{"compound": "D019 MoIr3", "system": "-1.5% (0001) biaxial strain", "method": "DFT (PBEsol)", "strain-induced change in total energy [meV/atom]": 16.03, "average of the two in-plane principal stresses (tension taken as positive) [GPa]": -12.42}
{"compound": "B35 FeGe", "system": "ε_[11-20] = +0.8%, uniaxial", "method": "MACE-MPA-0 (machine-learned potential)", "strain-induced change in total energy [meV/atom]": 0.605, "applied uniaxial stress (σ > 0 for tension) [GPa]": 1.690}
{"compound": "Hf6PtSn", "space_group": "P-3, no. 147", "system": "+1.5% (0001) biaxial strain", "method": "PET-OMat-S (machine-learned potential)", "strain-induced change in total energy [meV/atom]": 5.426, "average of the two in-plane principal stresses (tension taken as positive) [GPa]": 2.753}
{"compound": "Pd2AuAgSn4", "space_group": "P-3m1, no. 164", "system": "ε_[0001] = +1.5%, uniaxial", "method": "HSE12", "remark": "doubtful", "strain-induced change in total energy [meV/atom]": 1.745}
{"compound": "AuIn2", "space_group": "Pnma, no. 62", "system": "-2% (010) biaxial strain", "method": "DFT (PBEsol)", "remark": "doubtful", "strain-induced change in total energy [meV/atom]": 4.986}
{"compound": "MoO2", "space_group": "Pa-3, no. 205", "system": "applied [001]–[110] shear of +2.4%", "method": "SevenNet-l3i5 (machine-learned potential)", "strain-induced change in total energy [meV/atom]": 1.640, "shear stress σ_s [GPa]": 1.907}
{"compound": "antiperovskite Ca3SnO", "space_group": "Pm-3m", "system": "+1.5% biaxial strain in the (110) plane, other dimensions held", "method": "OFR2", "strain-induced change in total energy [meV/atom]": 3.602, "average of the two in-plane principal stresses (tension taken as positive) [GPa]": 2.259}
{"compound": "C18H12F4", "space_group": "P-1", "system": "+1% uniaxial strain along [010]", "method": "r²SCAN+D3(BJ)", "strain-induced change in total energy [meV/atom]": 0.073, "applied uniaxial stress (σ > 0 for tension) [GPa]": 0.068}
{"compound": "CaMgGe", "space_group": "P-62m", "system": "+2.4% uniaxial strain along [0001], other dimensions held", "method": "DFT (PBEsol)", "strain-induced change in total energy [meV/atom]": 3.811, "applied uniaxial stress (σ > 0 for tension) [GPa]": 2.273}
{"compound": "TaNbAu8Ag2", "space_group": "P4/mmm", "system": "-1.5% uniaxial strain along [001]", "method": "DFT (PBEsol)", "remark": "doubtful", "strain-induced change in total energy [meV/atom]": 0.481}
{"compound": "lonsdaleite Si", "system": "-3.6% (11-20) biaxial strain, out-of-plane dimension fixed", "method": "PET-OMat-S (machine-learned potential)", "strain-induced change in total energy [meV/atom]": 39.20, "average of the two in-plane principal stresses (tension taken as positive) [GPa]": -8.976}
{"compound": "Ti2Cu3", "space_group": "I4/mmm, no. 139", "system": "-0.5% (001) biaxial strain", "method": "SevenNet-l3i5 (machine-learned potential)", "strain-induced change in total energy [meV/atom]": 0.231, "average of the two in-plane principal stresses (tension taken as positive) [GPa]": -0.527}